Simulation summary

r2SCAN meta-GGA run on MnAg3Au4 (I4/mmm) finished: saturation magnetization = 0.38 T, spin polarisation at the Fermi level = -6 %